HSE gives a platinum atom occupying a zirconium lattice site in m-zirconium dioxide (charge +1, spin 1/2, about C1 symmetry, nucleus: Zr with 7 O at 2.04 to 2.34 Å, 2.34 Å from the atom with the most spin) (remark: not checked against measurements) a quadrupole coupling eQVzz/h of ⁹¹Zr of -41.6 MHz and a field-gradient asymmetry η of 0.55.